Crystal & Symmetry & System & Theory & Surface energy per unit area [J m-2] \\
\hline
Al$_3$Ru$_4$Mo & No. 139 & (100) surface plane, 4.2 Å thick & r2SCAN & 2.60 \\